First-principles data

## beta-carborundum, complex formed by boron substituting for carbon and a carbon monovacancy, in its lowest form at each charge
DFT-HSE06 results
remark: not checked against measurements
Ω_rel at q = 0: 3.1 Å3
lower bound over defect orientations of the formation energy change per unit tensile biaxial strain in the (001) plane, defect charge 0: -139 meV/%
max. slope of formation energy vs. (001) biaxial tensile strain across orientational variants of the defect, charge 0: 97 meV/%
minimum ∂E_form/∂ε over orientations, uniaxial tension along [110] with lateral relaxation, charge state 0: -79 meV/%
highest slope of formation energy vs. tensile strain among defect orientations, uniaxial stress along [110], charge 0: 62 meV/%